Relaxed structures from a DFT study of Co substituting for Al at the coincidence interface of NiAl(110) with Si-terminated 3C-SiC(111)

They can include metastable forms and reference structures, such as a clean host or a free molecule. Learned potentials proposed many of the starting structures, and made any amorphous part.

A periodic cell (Al59C56CoNi60Si56, net moment 2 μB), relaxed in r2SCAN with the first 48 atoms held:
232
Lattice="0 8.0993 0 -14.3177 0 0 -0.8607 0.5559 22.5271" pbc="T T T"
Ni -14.124 4.299 0.047
Ni -2.781 4.528 0.047
Al -9.763 6.338 0.011
Al -7.002 6.496 0.005
Ni -11.021 0.296 0.065
Ni -5.818 0.423 0.099
Ni -11.247 4.211 0.06
Ni -5.642 4.622 0.052
Ni -8.423 0.362 0.175
Si -0.983 2.911 19.941
Si -4.018 3.498 19.939
Si -2.995 0.574 19.981
Si -6.059 1.154 20.046
Si -12.248 2.318 19.992
Si -7.07 4.089 19.998
Si -10.185 4.643 19.998
Si -13.252 5.197 19.985
Si -1.98 5.768 19.963
Si -5.034 6.35 19.972
Si -8.126 6.944 19.963
Si -11.228 7.547 19.997
Si -14.271 8.115 19.969
Si -9.154 1.729 20.083
C -5.705 2.917 20.533
C -12.92 6.954 20.512
C -13.958 1.771 20.632
C -2.678 2.324 20.575
C -11.867 4.051 20.627
C -14.94 4.632 20.563
C -3.672 5.217 20.558
C -6.752 5.821 20.614
C -9.829 6.373 20.64
C -1.64 7.537 20.566
C -7.776 0.564 20.729
C -10.888 1.192 20.685
C -8.787 3.513 20.653
C -4.682 8.102 20.661
Ni -14.864 0.825 22.399
Ni -3.714 1.017 22.411
Al -13.605 2.851 22.443
Al -10.721 2.905 22.385
Al -2.242 3.004 22.447
Ni -9.293 4.966 22.406
Al -13.447 6.874 22.447
Al -7.948 3.015 22.503
Al -5.167 3.062 22.468
Al -2.092 6.977 22.46
Al -5.022 7.127 22.519
Al -1.281 0.362 1.842
Al -12.689 0.314 1.907
Al -4.176 0.407 1.948
Ni -14.182 2.353 1.93
Ni -5.639 2.433 1.946
Ni -2.777 2.413 1.894
Ni -14.104 6.406 1.864
Ni -11.239 6.377 1.933
Ni -2.697 6.454 1.935
Ni -11.267 2.313 1.977
Ni -8.459 2.365 1.982
Al -12.703 4.356 1.982
Al -9.832 4.368 1.99
Al -7.037 4.424 2
Al -4.176 4.444 1.996
Al -1.282 4.405 1.961
Ni -8.413 6.438 2.032
Ni -5.591 6.488 2.029
Al -9.839 0.327 2.095
Al -7.029 0.38 2.116
Ni -14.166 0.35 3.88
Ni -2.7 0.316 3.907
Al -1.244 6.417 3.943
Ni -11.315 0.349 4.014
Ni -5.552 0.319 4.038
Al -12.745 2.349 3.986
Al -9.858 2.358 4.047
Al -4.139 2.361 4.015
Al -1.305 2.351 3.964
Ni -14.16 4.375 3.983
Ni -11.294 4.358 3.994
Ni -8.433 4.381 4.019
Ni -5.575 4.402 4.006
Ni -2.705 4.399 3.991
Al -12.721 6.404 3.978
Al -9.876 6.394 4.048
Al -4.123 6.416 4.002
Ni -8.433 0.331 4.117
Al -6.993 2.369 4.058
Al -7.007 6.404 4.068
Al -1.265 0.312 5.933
Al -12.767 0.316 5.985
Al -4.087 0.314 6.005
Ni -11.329 2.341 6.039
Ni -14.201 2.351 6.022
Al -4.134 4.345 6.016
Al -12.735 4.368 6.013
Al -1.266 4.358 5.985
Ni -14.165 6.37 6.019
Ni -5.543 6.383 6.05
Ni -2.667 6.365 6
Al -9.899 0.319 6.063
Al -6.962 0.316 6.076
Ni -8.423 2.316 6.097
Ni -5.532 2.315 6.106
Ni -2.675 2.345 6.108
Al -9.868 4.369 6.051
Al -6.996 4.352 6.063
Ni -11.322 6.398 6.069
Ni -8.443 6.41 6.092
Ni -14.198 0.302 7.95
Ni -2.635 0.22 7.969
Ni -8.423 0.316 8.039
Ni -11.368 0.351 8.043
Al -12.807 2.339 8.036
Ni -14.209 4.33 8.009
Ni -2.657 4.358 7.976
Al -4.065 6.348 8.029
Ni -5.466 0.264 8.054
Al -9.9 2.342 8.079
Al -6.962 2.32 8.141
Ni -8.44 4.349 8.107
Ni -5.524 4.335 8.079
Ni -11.339 4.353 8.058
Al -12.756 6.387 8.088
Al -9.898 6.396 8.105
Al -6.969 6.372 8.075
Al -1.216 6.381 8.095
Al -4.075 2.302 8.161
Al -1.315 2.26 8.222
Al -12.859 0.325 10.008
Al -9.89 0.322 10.049
Al -3.972 0.263 10.027
Ni -11.477 2.342 10.033
Al -4.086 4.345 10.026
Al -1.299 4.322 10.046
Al -12.747 4.388 10.023
Ni -5.427 6.375 10.02
Al -6.949 0.276 10.055
Ni -8.54 2.257 10.091
Al -9.895 4.391 10.054
Al -6.989 4.383 10.06
Ni -2.586 6.295 10.071
Ni -8.385 6.48 10.066
Co -1.185 0.316 10.156
Ni -5.517 2.209 10.229
Ni -14.191 2.428 10.193
Ni -11.334 6.54 10.166
Ni -14.113 6.331 10.25
Ni -2.79 2.329 10.84
Si -12.223 2.311 12.323
Si -2.065 5.794 12.344
Si -5.132 6.344 12.332
Si -6.088 1.167 12.422
Si -9.146 1.745 12.371
Si -0.946 2.869 12.39
Si -13.314 5.259 12.418
Si -8.173 6.895 12.377
Si -11.221 7.453 12.406
Si -14.313 8.065 12.371
Si -3.025 0.543 12.464
Si -4.102 3.437 12.493
Si -7.155 4.036 12.495
Si -10.216 4.638 12.486
C -7.8 0.561 13.034
C -10.862 1.138 13.004
C -13.92 1.712 13.029
C -2.681 2.303 13.046
C -11.937 4.057 13.041
C -0.686 4.63 13.025
C -3.75 5.2 13.031
C -4.741 8.081 13.04
C -5.784 2.883 13.119
C -8.851 3.462 13.107
C -6.798 5.785 13.086
C -9.853 6.362 13.117
C -12.931 6.96 13.088
C -1.676 7.498 13.067
Si -7.804 0.57 14.943
Si -10.869 1.15 14.925
Si -13.933 1.727 14.931
Si -11.913 4.048 14.945
Si -0.662 4.625 14.928
Si -3.731 5.203 14.933
Si -4.741 8.085 14.941
Si -2.692 2.307 14.956
Si -5.774 2.883 14.999
Si -8.839 3.463 14.987
Si -6.789 5.786 14.961
Si -9.849 6.364 14.981
Si -12.918 6.944 14.964
Si -1.668 7.506 14.952
C -2.356 4.053 15.546
C -12.566 0.586 15.572
C -1.324 1.156 15.551
C -4.393 1.727 15.573
C -7.472 2.305 15.611
C -10.543 2.889 15.586
C -13.61 3.47 15.555
C -5.421 4.634 15.582
C -8.484 5.209 15.6
C -11.553 5.787 15.587
C -14.618 6.361 15.568
C -3.373 6.94 15.561
C -6.437 7.527 15.578
C -9.503 8.113 15.586
Si -1.326 1.16 17.446
Si -13.6 3.477 17.449
Si -2.346 4.059 17.438
Si -12.572 0.584 17.464
Si -4.391 1.732 17.472
Si -7.458 2.31 17.51
Si -10.529 2.891 17.491
Si -5.41 4.635 17.467
Si -8.476 5.205 17.48
Si -11.549 5.783 17.476
Si -14.611 6.364 17.46
Si -3.363 6.945 17.455
Si -6.428 7.53 17.469
Si -9.502 8.116 17.48
C -3.023 0.586 18.081
C -6.091 1.153 18.127
C -12.237 2.323 18.102
C -0.983 2.902 18.055
C -4.036 3.482 18.052
C -7.109 4.063 18.102
C -10.175 4.634 18.106
C -13.243 5.205 18.078
C -1.993 5.797 18.062
C -5.063 6.382 18.083
C -8.133 6.96 18.091
C -11.194 7.536 18.102
C -14.276 8.121 18.07
C -9.161 1.743 18.16

A periodic cell (Al59C56CoNi60Si56, net moment 1.9 μB), relaxed in r2SCAN with the first 48 atoms held:
232
Lattice="0 8.0993 0 -14.3177 0 0 -0.8607 0.5559 22.5271" pbc="T T T"
Ni -14.124 4.299 0.047
Ni -2.781 4.528 0.047
Al -9.763 6.338 0.011
Al -7.002 6.496 0.005
Ni -11.021 0.296 0.065
Ni -5.818 0.423 0.099
Ni -11.247 4.211 0.06
Ni -5.642 4.622 0.052
Ni -8.423 0.362 0.175
Si -0.983 2.911 19.941
Si -4.018 3.498 19.939
Si -2.995 0.574 19.981
Si -6.059 1.154 20.046
Si -12.248 2.318 19.992
Si -7.07 4.089 19.998
Si -10.185 4.643 19.998
Si -13.252 5.197 19.985
Si -1.98 5.768 19.963
Si -5.034 6.35 19.972
Si -8.126 6.944 19.963
Si -11.228 7.547 19.997
Si -14.271 8.115 19.969
Si -9.154 1.729 20.083
C -5.705 2.917 20.533
C -12.92 6.954 20.512
C -13.958 1.771 20.632
C -2.678 2.324 20.575
C -11.867 4.051 20.627
C -14.94 4.632 20.563
C -3.672 5.217 20.558
C -6.752 5.821 20.614
C -9.829 6.373 20.64
C -1.64 7.537 20.566
C -7.776 0.564 20.729
C -10.888 1.192 20.685
C -8.787 3.513 20.653
C -4.682 8.102 20.661
Ni -14.864 0.825 22.399
Ni -3.714 1.017 22.411
Al -13.605 2.851 22.443
Al -10.721 2.905 22.385
Al -2.242 3.004 22.447
Ni -9.293 4.966 22.406
Al -13.447 6.874 22.447
Al -7.948 3.015 22.503
Al -5.167 3.062 22.468
Al -2.092 6.977 22.46
Al -5.022 7.127 22.519
Al -1.279 0.382 1.844
Al -12.696 0.337 1.915
Al -4.184 0.429 1.943
Ni -14.187 2.378 1.936
Ni -2.78 2.43 1.893
Ni -5.646 2.458 1.947
Ni -14.108 6.426 1.867
Ni -11.243 6.401 1.936
Ni -2.698 6.476 1.931
Ni -11.274 2.335 1.978
Ni -8.468 2.392 1.978
Al -12.705 4.383 1.982
Al -9.839 4.393 1.994
Al -7.045 4.449 2
Al -1.29 4.429 1.962
Al -4.181 4.469 1.997
Ni -8.422 6.464 2.035
Ni -5.603 6.511 2.02
Al -9.848 0.357 2.097
Al -7.039 0.411 2.11
Ni -14.178 0.411 3.903
Ni -2.708 0.376 3.897
Al -1.257 6.473 3.949
Ni -11.324 0.408 4.026
Ni -5.57 0.377 4.019
Al -12.748 2.406 3.986
Al -9.864 2.418 4.049
Al -4.162 2.421 4.01
Al -1.325 2.41 3.967
Ni -14.171 4.424 3.975
Ni -11.304 4.418 4
Ni -8.443 4.442 4.023
Ni -5.589 4.469 4.011
Ni -2.72 4.455 3.996
Al -12.734 6.463 3.983
Al -4.134 6.476 3.989
Ni -8.444 0.391 4.113
Al -6.999 2.429 4.067
Al -9.889 6.453 4.051
Al -7.019 6.464 4.065
Al -1.29 0.406 5.949
Al -12.787 0.407 6.006
Al -4.119 0.396 5.976
Ni -14.207 2.443 5.995
Ni -11.333 2.43 6.044
Al -4.155 4.439 6.013
Al -1.292 4.449 5.985
Al -12.749 4.466 6.014
Ni -14.183 6.466 6.027
Ni -5.552 6.459 6.037
Ni -2.698 6.461 6.001
Al -9.898 0.41 6.067
Al -6.973 0.406 6.065
Ni -8.432 2.406 6.106
Ni -2.747 2.44 6.094
Al -7.007 4.432 6.066
Al -9.886 4.457 6.057
Ni -11.34 6.501 6.077
Ni -8.456 6.493 6.085
Ni -5.529 2.407 6.156
Ni -2.698 0.345 7.934
Ni -5.502 0.344 8.012
Ni -8.405 0.423 8.047
Ni -14.245 0.473 8.025
Ni -11.36 0.473 8.031
Al -12.811 2.467 8.025
Ni -14.228 4.46 8.005
Ni -2.728 4.473 7.978
Al -1.355 2.444 8.084
Al -9.899 2.459 8.1
Ni -5.514 4.433 8.069
Ni -11.361 4.479 8.08
Ni -8.456 4.462 8.1
Al -12.789 6.527 8.098
Al -9.907 6.513 8.099
Al -6.977 6.472 8.054
Al -4.092 6.487 8.07
Al -1.26 6.489 8.073
Al -6.964 2.436 8.164
Al -4.114 2.349 8.32
Al -6.909 0.411 10.036
Al -1.401 0.447 10.018
Al -12.8 0.474 10.02
Ni -11.498 2.468 10.04
Al -12.803 4.538 10.023
Al -7.014 4.542 10.037
Al -1.32 4.477 10.028
Ni -5.468 6.496 10.025
Ni -8.38 6.6 10.043
Al -9.886 0.447 10.051
Ni -8.516 2.383 10.13
Ni -14.295 2.517 10.053
Al -9.914 4.527 10.058
Al -4.118 4.488 10.056
Ni -2.623 6.424 10.119
Ni -11.339 6.661 10.141
Co -4.046 0.438 10.163
Ni -14.177 6.618 10.286
Ni -5.637 2.48 10.46
Ni -2.685 2.479 10.738
Si -12.194 2.288 12.322
Si -5.114 6.33 12.326
Si -3.04 0.527 12.386
Si -9.132 1.717 12.388
Si -0.942 2.857 12.365
Si -13.287 5.223 12.438
Si -2.055 5.787 12.358
Si -8.164 6.874 12.357
Si -11.201 7.431 12.404
Si -14.268 7.99 12.412
Si -6.074 1.13 12.454
Si -4.074 3.42 12.482
Si -7.135 3.983 12.487
Si -10.195 4.608 12.49
C -7.787 0.533 13.039
C -10.847 1.113 13.016
C -13.908 1.68 12.992
C -2.672 2.275 13.031
C -0.672 4.611 13.023
C -3.74 5.184 13.033
C -4.731 8.055 13.045
C -5.759 2.854 13.121
C -8.83 3.432 13.111
C -11.912 4.026 13.055
C -6.784 5.748 13.057
C -9.834 6.336 13.115
C -12.894 6.916 13.12
C -1.671 7.499 13.058
Si -7.793 0.549 14.946
Si -10.857 1.131 14.93
Si -13.924 1.706 14.914
Si -2.679 2.291 14.942
Si -0.652 4.609 14.925
Si -3.721 5.187 14.934
Si -6.778 5.761 14.948
Si -1.662 7.498 14.943
Si -4.727 8.067 14.943
Si -5.756 2.864 15.006
Si -8.824 3.442 14.992
Si -11.897 4.027 14.953
Si -9.836 6.345 14.979
Si -12.901 6.919 14.982
C -1.313 1.144 15.546
C -13.6 3.451 15.548
C -2.347 4.037 15.543
C -12.557 0.57 15.571
C -4.379 1.71 15.572
C -7.457 2.286 15.612
C -10.528 2.87 15.591
C -5.411 4.617 15.58
C -8.471 5.191 15.597
C -11.536 5.766 15.597
C -14.612 6.347 15.566
C -3.362 6.925 15.561
C -6.427 7.504 15.572
C -9.492 8.095 15.588
Si -1.319 1.152 17.442
Si -13.595 3.466 17.446
Si -2.34 4.05 17.435
Si -12.567 0.576 17.463
Si -4.383 1.722 17.472
Si -7.45 2.299 17.512
Si -10.521 2.881 17.494
Si -5.404 4.625 17.466
Si -8.468 5.195 17.479
Si -11.54 5.772 17.481
Si -14.608 6.355 17.459
Si -3.355 6.935 17.455
Si -6.422 7.518 17.466
Si -9.496 8.105 17.482
C -3.016 0.578 18.08
C -6.084 1.143 18.124
C -12.231 2.315 18.101
C -0.979 2.894 18.054
C -4.031 3.474 18.051
C -7.103 4.054 18.102
C -10.167 4.625 18.108
C -13.239 5.196 18.076
C -1.989 5.788 18.062
C -5.057 6.374 18.081
C -8.127 6.95 18.091
C -11.189 7.528 18.102
C -14.271 8.114 18.07
C -9.154 1.733 18.16

A periodic cell (Al59C56CoNi60Si56, net moment 2 μB), relaxed in r2SCAN with the first 48 atoms held:
232
Lattice="0 8.0993 0 -14.3177 0 0 -0.8607 0.5559 22.5271" pbc="T T T"
Ni -14.124 4.299 0.047
Ni -2.781 4.528 0.047
Al -9.763 6.338 0.011
Al -7.002 6.496 0.005
Ni -11.021 0.296 0.065
Ni -5.818 0.423 0.099
Ni -11.247 4.211 0.06
Ni -5.642 4.622 0.052
Ni -8.423 0.362 0.175
Si -0.983 2.911 19.941
Si -4.018 3.498 19.939
Si -2.995 0.574 19.981
Si -6.059 1.154 20.046
Si -12.248 2.318 19.992
Si -7.07 4.089 19.998
Si -10.185 4.643 19.998
Si -13.252 5.197 19.985
Si -1.98 5.768 19.963
Si -5.034 6.35 19.972
Si -8.126 6.944 19.963
Si -11.228 7.547 19.997
Si -14.271 8.115 19.969
Si -9.154 1.729 20.083
C -5.705 2.917 20.533
C -12.92 6.954 20.512
C -13.958 1.771 20.632
C -2.678 2.324 20.575
C -11.867 4.051 20.627
C -14.94 4.632 20.563
C -3.672 5.217 20.558
C -6.752 5.821 20.614
C -9.829 6.373 20.64
C -1.64 7.537 20.566
C -7.776 0.564 20.729
C -10.888 1.192 20.685
C -8.787 3.513 20.653
C -4.682 8.102 20.661
Ni -14.864 0.825 22.399
Ni -3.714 1.017 22.411
Al -13.605 2.851 22.443
Al -10.721 2.905 22.385
Al -2.242 3.004 22.447
Ni -9.293 4.966 22.406
Al -13.447 6.874 22.447
Al -7.948 3.015 22.503
Al -5.167 3.062 22.468
Al -2.092 6.977 22.46
Al -5.022 7.127 22.519
Al -1.284 0.374 1.846
Al -12.695 0.327 1.912
Al -4.182 0.419 1.948
Ni -14.186 2.367 1.932
Ni -2.781 2.426 1.893
Ni -5.646 2.45 1.944
Ni -14.108 6.419 1.867
Ni -11.243 6.393 1.935
Ni -2.698 6.467 1.932
Ni -11.273 2.325 1.976
Ni -8.467 2.381 1.979
Al -12.705 4.373 1.983
Al -9.84 4.383 1.994
Al -7.048 4.438 1.996
Al -1.285 4.419 1.96
Al -4.182 4.459 1.992
Ni -8.421 6.454 2.034
Ni -5.601 6.501 2.022
Al -9.846 0.344 2.095
Al -7.035 0.399 2.113
Ni -2.708 0.347 3.913
Ni -14.175 0.386 3.893
Al -1.252 6.45 3.947
Ni -5.568 0.348 4.037
Ni -11.323 0.383 4.019
Al -12.746 2.382 3.983
Al -9.864 2.394 4.048
Al -4.159 2.393 4.008
Al -1.323 2.382 3.964
Ni -14.168 4.399 3.98
Ni -11.303 4.393 4.002
Ni -8.444 4.417 4.022
Ni -5.592 4.439 3.995
Ni -2.715 4.429 3.98
Al -12.732 6.437 3.984
Al -4.135 6.451 3.992
Ni -8.444 0.367 4.112
Al -7 2.402 4.063
Al -9.889 6.428 4.051
Al -7.021 6.439 4.064
Al -12.782 0.367 5.998
Al -4.111 0.361 5.997
Al -1.287 0.367 5.953
Ni -14.203 2.403 5.994
Ni -11.332 2.394 6.041
Al -12.749 4.425 6.022
Al -4.157 4.405 5.992
Al -1.284 4.409 5.977
Ni -14.179 6.427 6.029
Ni -5.56 6.432 6.04
Ni -2.688 6.42 5.994
Al -9.904 0.371 6.061
Al -6.976 0.372 6.07
Ni -8.433 2.371 6.104
Ni -5.533 2.373 6.138
Ni -2.74 2.402 6.096
Al -9.882 4.419 6.063
Al -7.012 4.4 6.057
Ni -11.339 6.456 6.08
Ni -8.46 6.46 6.088
Ni -2.701 4.449 7.938
Ni -5.484 0.333 8.037
Ni -2.699 0.306 7.985
Ni -14.223 0.415 8.009
Ni -11.362 0.418 8.031
Ni -8.427 0.37 8.037
Al -12.812 2.413 8.026
Ni -14.237 4.405 8.024
Ni -5.548 4.434 8.023
Al -4.095 6.401 8.043
Al -9.902 2.405 8.094
Al -1.343 2.379 8.081
Ni -11.361 4.419 8.084
Ni -8.437 4.405 8.119
Al -6.985 6.436 8.066
Al -1.25 6.442 8.074
Al -12.782 6.463 8.105
Al -9.909 6.45 8.106
Al -6.962 2.379 8.155
Al -4.101 2.421 8.277
Al -1.301 0.328 10.038
Al -12.793 0.395 10.018
Al -9.892 0.376 10.049
Ni -11.497 2.403 10.04
Al -1.433 4.336 10.018
Al -12.81 4.449 10.026
Ni -5.444 6.396 10.017
Al -6.972 0.302 10.053
Al -4.101 0.289 10.063
Ni -8.524 2.307 10.113
Ni -14.297 2.448 10.073
Co -4.122 4.258 10.095
Al -9.905 4.443 10.061
Al -6.94 4.425 10.05
Ni -2.641 6.335 10.066
Ni -8.394 6.509 10.06
Ni -11.334 6.584 10.164
Ni -5.581 2.235 10.35
Ni -14.151 6.484 10.295
Ni -2.685 2.208 10.825
Si -12.195 2.289 12.323
Si -2.062 5.782 12.34
Si -5.112 6.33 12.323
Si -6.079 1.156 12.447
Si -9.132 1.728 12.382
Si -0.933 2.849 12.374
Si -4.099 3.46 12.392
Si -13.292 5.23 12.428
Si -8.161 6.88 12.374
Si -11.2 7.435 12.413
Si -14.261 7.999 12.424
Si -3.018 0.544 12.489
Si -7.144 4.012 12.492
Si -10.201 4.619 12.492
C -7.787 0.544 13.041
C -10.845 1.118 13.016
C -13.903 1.682 13.007
C -2.682 2.314 13.029
C -0.674 4.612 13.015
C -3.737 5.199 13.031
C -4.731 8.068 13.045
C -5.762 2.878 13.109
C -8.837 3.445 13.111
C -11.918 4.032 13.051
C -6.784 5.768 13.073
C -9.835 6.344 13.121
C -12.892 6.92 13.122
C -1.66 7.49 13.066
Si -7.794 0.559 14.947
Si -10.857 1.136 14.932
Si -13.924 1.71 14.922
Si -2.686 2.307 14.939
Si -0.655 4.612 14.922
Si -3.722 5.195 14.927
Si -4.731 8.075 14.945
Si -5.757 2.876 14.99
Si -8.826 3.45 14.991
Si -11.9 4.032 14.951
Si -6.777 5.773 14.955
Si -9.835 6.351 14.985
Si -12.9 6.922 14.985
Si -1.66 7.497 14.954
C -1.318 1.151 15.543
C -13.602 3.456 15.549
C -2.348 4.046 15.543
C -12.557 0.573 15.574
C -4.382 1.72 15.569
C -7.457 2.295 15.609
C -10.53 2.876 15.592
C -5.411 4.625 15.579
C -8.471 5.198 15.601
C -11.537 5.769 15.598
C -14.61 6.348 15.569
C -3.363 6.931 15.563
C -6.428 7.514 15.577
C -9.492 8.101 15.591
Si -1.322 1.156 17.441
Si -13.596 3.469 17.447
Si -2.341 4.054 17.435
Si -12.567 0.579 17.465
Si -4.384 1.727 17.47
Si -7.45 2.304 17.509
Si -10.522 2.884 17.494
Si -5.404 4.629 17.465
Si -8.468 5.198 17.481
Si -11.541 5.774 17.482
Si -14.608 6.357 17.461
Si -3.357 6.939 17.456
Si -6.422 7.523 17.469
Si -9.496 8.109 17.483
C -3.018 0.582 18.08
C -6.085 1.148 18.125
C -12.232 2.318 18.102
C -0.979 2.897 18.053
C -4.031 3.477 18.051
C -7.103 4.057 18.102
C -10.167 4.627 18.109
C -13.239 5.198 18.078
C -1.99 5.791 18.062
C -5.058 6.377 18.082
C -8.127 6.954 18.092
C -11.189 7.53 18.103
C -14.273 8.116 18.069
C -9.154 1.737 18.16

A periodic cell (Al59C56CoNi60Si56, net moment 2.3 μB), relaxed in r2SCAN with the first 48 atoms held:
232
Lattice="0 8.0993 0 -14.3177 0 0 -0.8607 0.5559 22.5271" pbc="T T T"
Ni -14.124 4.299 0.047
Ni -2.781 4.528 0.047
Al -9.763 6.338 0.011
Al -7.002 6.496 0.005
Ni -11.021 0.296 0.065
Ni -5.818 0.423 0.099
Ni -11.247 4.211 0.06
Ni -5.642 4.622 0.052
Ni -8.423 0.362 0.175
Si -0.983 2.911 19.941
Si -4.018 3.498 19.939
Si -2.995 0.574 19.981
Si -6.059 1.154 20.046
Si -12.248 2.318 19.992
Si -7.07 4.089 19.998
Si -10.185 4.643 19.998
Si -13.252 5.197 19.985
Si -1.98 5.768 19.963
Si -5.034 6.35 19.972
Si -8.126 6.944 19.963
Si -11.228 7.547 19.997
Si -14.271 8.115 19.969
Si -9.154 1.729 20.083
C -5.705 2.917 20.533
C -12.92 6.954 20.512
C -13.958 1.771 20.632
C -2.678 2.324 20.575
C -11.867 4.051 20.627
C -14.94 4.632 20.563
C -3.672 5.217 20.558
C -6.752 5.821 20.614
C -9.829 6.373 20.64
C -1.64 7.537 20.566
C -7.776 0.564 20.729
C -10.888 1.192 20.685
C -8.787 3.513 20.653
C -4.682 8.102 20.661
Ni -14.864 0.825 22.399
Ni -3.714 1.017 22.411
Al -13.605 2.851 22.443
Al -10.721 2.905 22.385
Al -2.242 3.004 22.447
Ni -9.293 4.966 22.406
Al -13.447 6.874 22.447
Al -7.948 3.015 22.503
Al -5.167 3.062 22.468
Al -2.092 6.977 22.46
Al -5.022 7.127 22.519
Al -1.282 0.371 1.845
Al -12.695 0.325 1.912
Al -4.183 0.416 1.947
Ni -14.185 2.365 1.925
Ni -5.648 2.445 1.943
Ni -2.782 2.421 1.889
Ni -14.107 6.416 1.869
Ni -11.243 6.39 1.934
Ni -2.7 6.463 1.938
Ni -11.272 2.324 1.97
Ni -8.469 2.379 1.978
Al -12.705 4.37 1.978
Al -9.838 4.381 1.99
Al -7.047 4.437 1.999
Al -1.288 4.417 1.959
Al -4.183 4.457 1.995
Ni -8.424 6.452 2.036
Ni -5.603 6.499 2.028
Al -9.849 0.341 2.096
Al -7.04 0.395 2.112
Ni -2.708 0.345 3.906
Ni -14.174 0.383 3.895
Al -1.25 6.447 3.949
Ni -5.574 0.348 4.028
Ni -11.325 0.378 4.024
Al -12.747 2.377 3.977
Al -9.869 2.388 4.045
Al -4.161 2.392 4.001
Al -1.317 2.38 3.955
Ni -14.164 4.401 3.966
Ni -11.301 4.39 3.989
Ni -8.451 4.415 4.023
Ni -5.595 4.436 4.005
Ni -2.72 4.43 3.989
Al -12.731 6.436 3.984
Al -4.139 6.448 3.997
Ni -8.45 0.359 4.112
Al -7.012 2.401 4.054
Al -9.895 6.425 4.058
Al -7.026 6.434 4.068
Al -1.279 0.361 5.946
Al -12.784 0.361 6
Al -4.119 0.36 5.988
Ni -14.2 2.394 5.995
Ni -11.339 2.383 6.036
Al -12.743 4.415 5.998
Al -4.158 4.395 6.012
Al -1.283 4.407 5.964
Ni -14.167 6.42 6.038
Ni -5.568 6.425 6.046
Ni -2.688 6.418 5.997
Al -9.909 0.36 6.063
Al -6.988 0.36 6.071
Ni -8.441 2.361 6.098
Ni -5.56 2.366 6.1
Ni -2.721 2.4 6.062
Al -9.892 4.413 6.061
Al -7.018 4.394 6.07
Ni -11.353 6.449 6.1
Ni -8.463 6.448 6.096
Ni -5.507 0.31 8.042
Ni -2.687 0.281 7.959
Ni -14.209 0.408 8.013
Ni -11.377 0.4 8.025
Ni -8.442 0.361 8.044
Al -12.81 2.426 8.041
Ni -14.225 4.386 7.955
Ni -2.681 4.436 7.975
Al -4.098 6.403 8.025
Al -9.918 2.395 8.088
Al -6.985 2.372 8.146
Al -4.105 2.354 8.147
Al -1.341 2.383 8.082
Ni -11.368 4.404 8.051
Ni -8.474 4.403 8.121
Ni -5.542 4.385 8.088
Al -9.927 6.448 8.118
Al -6.994 6.417 8.078
Al -1.238 6.442 8.062
Al -12.788 6.42 8.166
Al -4.085 0.309 10.039
Al -12.781 0.434 10.026
Al -1.33 0.409 10.02
Ni -11.505 2.431 10.036
Al -4.08 4.378 10.028
Al -1.239 4.447 10.031
Ni -5.445 6.405 10.024
Al -6.981 0.33 10.057
Al -9.921 0.387 10.058
Ni -8.552 2.311 10.109
Ni -14.286 2.478 10.083
Al -7.019 4.436 10.062
Al -9.979 4.455 10.052
Co -12.865 4.555 10.086
Ni -2.616 6.359 10.06
Ni -8.407 6.527 10.068
Ni -11.366 6.585 10.214
Ni -5.527 2.273 10.255
Ni -14.193 6.62 10.301
Ni -2.744 2.314 10.848
Si -12.192 2.297 12.317
Si -2.051 5.791 12.34
Si -5.12 6.341 12.332
Si -6.078 1.163 12.43
Si -9.132 1.734 12.384
Si -0.923 2.865 12.369
Si -13.255 5.219 12.355
Si -8.16 6.888 12.378
Si -11.198 7.442 12.427
Si -14.257 7.992 12.418
Si -3.018 0.545 12.482
Si -4.09 3.439 12.489
Si -7.142 4.026 12.496
Si -10.195 4.619 12.494
C -7.784 0.552 13.04
C -10.843 1.124 13.019
C -13.904 1.683 12.997
C -2.666 2.307 13.043
C -0.655 4.624 13.002
C -3.736 5.2 13.029
C -4.729 8.077 13.043
C -5.769 2.878 13.12
C -8.83 3.451 13.114
C -11.905 4.028 13.055
C -6.784 5.777 13.084
C -9.833 6.346 13.123
C -12.89 6.91 13.113
C -1.66 7.497 13.067
Si -7.792 0.562 14.948
Si -10.855 1.14 14.932
Si -13.921 1.712 14.916
Si -11.895 4.031 14.948
Si -0.644 4.618 14.911
Si -3.719 5.198 14.932
Si -4.73 8.08 14.945
Si -2.678 2.306 14.954
Si -5.761 2.877 15.001
Si -8.825 3.453 14.994
Si -6.777 5.778 14.962
Si -9.835 6.352 14.987
Si -12.899 6.919 14.976
Si -1.658 7.5 14.954
C -1.313 1.151 15.547
C -13.599 3.457 15.545
C -2.342 4.05 15.54
C -12.556 0.573 15.569
C -4.38 1.723 15.573
C -7.458 2.297 15.614
C -10.527 2.877 15.595
C -5.409 4.628 15.582
C -8.47 5.2 15.604
C -11.535 5.77 15.598
C -14.609 6.351 15.567
C -3.362 6.935 15.562
C -6.426 7.52 15.58
C -9.49 8.103 15.591
Si -1.319 1.156 17.444
Si -13.594 3.47 17.444
Si -2.337 4.056 17.435
Si -12.566 0.579 17.462
Si -4.383 1.729 17.472
Si -7.45 2.305 17.512
Si -10.521 2.884 17.495
Si -5.402 4.631 17.467
Si -8.468 5.199 17.483
Si -11.54 5.775 17.481
Si -14.606 6.358 17.459
Si -3.356 6.941 17.456
Si -6.421 7.526 17.471
Si -9.495 8.11 17.483
C -3.017 0.583 18.081
C -6.084 1.149 18.127
C -12.232 2.318 18.101
C -0.978 2.898 18.053
C -4.029 3.479 18.051
C -7.102 4.059 18.103
C -10.167 4.628 18.11
C -13.238 5.199 18.077
C -1.988 5.793 18.062
C -5.057 6.379 18.083
C -8.126 6.955 18.093
C -11.189 7.531 18.102
C -14.271 8.117 18.069
C -9.153 1.737 18.162
